DFT results

Compound; Symmetry; Method; Result
Au2ZnGa2; P63/mmc; r²SCAN; "average net Bader charge per Au atom -0.86 e; average net Bader charge per Zn atom 0.57 e; average net Bader charge per Ga atom 0.57 e"
cubic UPu3P4; Pm-3m; r²SCAN; "average net Bader charge per U atom 1.71 e; average net Bader charge per Pu atom 1.56 e; average net Bader charge per P atom -1.60 e"
monoclinic La3IrGa3; C2/m; r²SCAN; "average net Bader charge per La atom 1.32 e; average net Bader charge per Ir atom -1.67 e; average net Bader charge per Ga atom -0.76 e"
orthorhombic NbCoRhPd; Pmmm; r²SCAN; "average net Bader charge per Nb atom 1.39 e; average net Bader charge per Co atom -0.01 e; average net Bader charge per Rh atom -0.70 e; average net Bader charge per Pd atom -0.68 e"
tetragonal Sc5Ru4Sn; P4/mmm; r²SCAN; "average net Bader charge per Sc atom 1.47 e; average net Bader charge per Ru atom -1.58 e; average net Bader charge per Sn atom -1.02 e"
orthorhombic GdFeSb3; Pbcm; r²SCAN; "average net Bader charge per Gd atom 1.54 e; average net Bader charge per Fe atom 0.15 e; average net Bader charge per Sb atom -0.56 e"
trigonal Ba3Ir2H12; P-3m1; r²SCAN; "average net Bader charge per Ba atom 1.52 e; average net Bader charge per Ir atom 0.04 e; average net Bader charge per H atom -0.39 e"
orthorhombic Mg2AgAl; Amm2; r²SCAN; "average net Bader charge per Mg atom 1.49 e; average net Bader charge per Ag atom -1.98 e; average net Bader charge per Al atom -1.01 e"
Sr2Zn17; R-3m; r²SCAN; "average net Bader charge per Sr atom 1.30 e; average net Bader charge per Zn atom -0.15 e"
Ca3MgSe4; P4/mmm; r²SCAN+rVV10; "average net Bader charge per Ca atom 1.49 e; average net Bader charge per Mg atom 1.69 e; average net Bader charge per Se atom -1.54 e"
tetragonal SrZrO3; I4/mcm; r²SCAN; "average net Bader charge per Sr atom 1.62 e; average net Bader charge per Zr atom 2.65 e; average net Bader charge per O atom -1.42 e"
orthorhombic La3NiCu3; Imm2; r²SCAN; "average net Bader charge per La atom 1.23 e; average net Bader charge per Ni atom -0.87 e; average net Bader charge per Cu atom -0.94 e"